Formula; Space group; Case; Theory; Remark; Result
Ga2Pd4ZrSc; P-6m2; neutral interstitial Zr, 32-atom simulation cell, with respect to the elemental phases; r²SCAN+SOC; doubtful: it includes the strain energy of another functional's geometry; energy of formation 0.50 eV
Y4Al5Zn; Amm2; -; DFT-HSE06; -; density of states N(E) averaged over approximately E_F ± 0.4 eV 0.556 states/eV per atom
hafnon (hafnium(IV) silicate); -; Pd-on-Si substitution, site fraction 1/8; DFT-HSE06; -; "unit cell dimension a 6.596 Å; c lattice constant 6.063 Å; avg. dopant–NN distance (4 neighbors) 1.857 Å; ΔV_atom/V_atom 1.884 %"
Zn6CuV; P4/mmm; neutral antisite Zn on the vanadium sublattice, 32-atom simulation cell, with respect to the elemental phases; MACE-MPA-0 (machine-learned potential); doubtful: it relaxed to a cell whose proportions differ from the given one's by over 8%; energy of formation 0.18 eV